Simulation summary

formula	space group	system	functional	remark	result
Ti2AlC	P63/mmc	N bound to the Al vacancy, N adjacent to 2 Al and 2 Ti	DFT (r2SCAN)	not checked against measurements	interstitial N–vacancy binding energy without zero-point correction (positive = attractive) 0.14 eV; binding energy Eb between the vacancy and the N interstitial (zero-point vibrations included, positive if binding is favourable) 0.16 eV
reaction in which aqueous acid, as H3O⁺, hydrolyzes the Ti–N bond of a TiF3-NHTi(OH)3 cluster mimicking an oxidized titanium nitride surface	-	extra explicit H2O: 3, etchant: 1 mol/L, reaction type: hydrolysis	ωB97M-V/C-PCM//B3LYP-D4	this method missed its lab check; includes the metal's uptake of water; the metal may hold too few waters; forms with a further bridge, which can be much lower, were left out	relative Gibbs energy of the pre-reactive complex (25 °C, separated reactants as zero) -96.4 kJ/mol; ΔG(TS) relative to separated reactants (Ti–N bond breaking, H transfer, 25 °C) -55.2 kJ/mol; Gibbs free energy change from the separated reactants to the product complex at 25 °C -151.8 kJ/mol
cobalt (Co)	Fm-3m	Mn_Co-C_i pair, 108 atoms in the defect-free supercell	PBEsol on rescaled r2SCAN geometries	not checked against measurements	binding energy Eb in the most energetically favorable arrangement identified (positive values indicate attraction) 0.135 eV
elementary step Si3H8* → SiH3SiH2SiH2* + H* on the Si termination of tetragonal MoSi2(112) at 6.5 nm⁻² Br precoverage	-	1.24 nm² surface supercell	rev-vdW-DF2	this method missed its lab check on clean surfaces' barriers; the layer has a lower arrangement that the search missed; the surface itself rearranges; the layer rearranges into a higher form than its reference, and a lower one may exist; it binds differently on the clean surface	transition-state energy relative to that on the clean surface, both referenced to the gas phase 0.92 eV
monoclinic zirconium dioxide	P21/c	silver substitutional on zirconium, charge -2, spin 1/2, about C1 symmetry, nucleus: Zr with 7 O at 1.99 to 2.28 Å, 3.71 Å from the atom with the most spin	hybrid DFT (HSE06)	not checked against measurements	quadrupolar coupling constant of ⁹¹Zr -24.4 MHz; electric field gradient asymmetry parameter 0.78
TaB2	P6/mmm	Zn on B's site	PBEsol on r2SCAN geometries	not checked against measurements	dissolution energy of Zn with elemental bulk Zn and B as reference states 2.74 eV
low-density amorphous InGaZnO4 (4.75 g/cm³)	-	O atom (bonded to 1 In, 1 Ga and 1 Zn; 3.16 Å from the defect) at an O vacancy (charge 0; the missing O was bonded to 2 In and 1 Ga; nearest metals In at 1.5 Å, Ga at 1.7 Å, Zn at 2.5 Å, In at 2.7 Å and Ga at 3.0 Å)	HSE06 on r2SCAN geometries	such values missed their lab check; a learned potential made the glass; includes a lasting rearrangement of the glass	¹⁷O quadrupole coupling constant (C_Q) 3.53 MHz
ceria (CeO2)	Fm-3m	Rh on Ce's site	hybrid DFT (HSE06)	-	zero-phonon line for hole capture in charge state -1 1.90 eV; lattice reorganization energy λ (h⁺ capture, initial q = -1) 0.56 eV; mean phonon energy of the q → q + 1 hole-capture transition with q = -1 60 meV; lower bound to the Huang-Rhys S factor for hole capture at a centre in charge state -1 9.3; classical activation barrier to radiationless hole capture at a centre of charge -1 0.81 eV; luminescence band maximum for radiative capture of a hole by the defect with charge -1 1.34 eV